Computed values

* La3BiTe2 (space group Cmmm): r2SCAN+rVV10 mean Bader atomic volume of lanthanum 25.0 Å³, mean Bader atomic volume of bismuth 46.0 Å³, mean Bader atomic volume of tellurium 43.4 Å³
* ScNbNi₄Al₂ (space group #123): DFT (r2SCAN) unscreened Drude ħω_p 3.98 eV, minimum unscreened plasma energy over polarizations 3.89 eV, lowest bulk plasmon energy 15.80 eV, solar absorptivity of the opaque material 48 %, T_lum (film thickness 10 nm) 25 %, hyperbolic window width 0.00 eV
* La6AgAl (space group I4/mmm): DFT (r2SCAN) mean Bader atomic volume of lanthanum 31.8 Å³, mean Bader atomic volume of silver 31.8 Å³, mean Bader atomic volume of aluminum 30.4 Å³
* Hf₆O (space group #148): DFT (r2SCAN) absorption cross section per unit volume of a small sphere in water from 400 to 700 nm 13 μm²/μm³, absorption cross section per unit volume of a small sphere in water from 700 to 1350 nm 4.3 μm²/μm³
* Y2CrAgC (space group P4/mmm): DFT (r2SCAN) total magnetic moment per atom 0.5 μ_B/atom
* Ag₆TeS₂ (space group #15): DFT (r2SCAN) ρ 7.08 g/cc
* SnTeSe4 (space group P2/m): r2SCAN+rVV10 Drude plasma frequency 0.44 eV, RMS Fermi velocity 2.27 ×10⁵ m/s, interconnect figure of merit ρλ 632 ×10⁻¹⁶ Ω m², minimum unscreened plasma frequency 0.37 eV, max. plasma freq. 0.52 eV, ρ0λ along the best axis 469 ×10⁻¹⁶ Ω m²
* ZrMn₁₀Si₂ (space group #4): DFT (r2SCAN) average volume per atom 14 Å³/atom